First-principles data

Mg9W12(OH)2S24Br16 (C2) was studied in r²SCAN, where its net magnetic moment equals 0.00 μB per atom.

Within r2SCAN+rVV10, Ho3Er3Ta4B20 (P6/mmm) (remark: 4f moments left out) is found to have a net magnetic moment of 0.00 μB per atom.

Within r²SCAN, KPb7Mo8O32 (P-4, No. 81) is found to have a net magnetic moment of 0.00 μB per atom.

Within r²SCAN, ScAl (Pm-3m) (remark: the magnetic order is undecided) is found to have a net magnetic moment of 0.04 μB per atom.

Pt3Si (Pnma) was studied in GGA-PBEsol, where its net magnetic moment equals 0.00 μB per atom.

Within HSE, normal spinel MgGa2O4 is found to have a net magnetic moment of 0.00 μB per atom.

K5As4 (C2/m) was studied in r2SCAN+rVV10, where its net magnetic moment equals 0.00 μB per atom.

Within r²SCAN, RbScO2 (P212121, No. 19) is found to have a net magnetic moment of 0.00 μB per atom.

LiZnGaAs2 (P-4m2, No. 115) was studied in r²SCAN, where its net magnetic moment equals 0.00 μB per atom.

Within r2SCAN+U, Bi2NiO6 (P321, No. 150) (remark: the magnetic order is undecided) is found to have a net magnetic moment of 0.22 μB per atom.

Within r²SCAN, AlB2-type GdB2 is found to have a net magnetic moment of 2.47 μB per atom.

Within r2SCAN+rVV10, CsLi3Ba4As3 (P-6m2, No. 187) (remark: the magnetic order is undecided) is found to have a net magnetic moment of 0.16 μB per atom.

Ac2ZnO4 (P42/ncm, No. 138) was studied in r²SCAN, where its net magnetic moment equals 0.00 μB per atom.

Within r²SCAN, Pd2CuAl (I4/mmm) is found to have a net magnetic moment of 0.00 μB per atom.

Within r2SCANh, Mg11RuW12O48 (P2, No. 3) is found to have a net magnetic moment of 0.00 μB per atom.

Within r²SCAN, Ag2Ir2O7 (Imma, No. 74) is found to have a net magnetic moment of 0.00 μB per atom.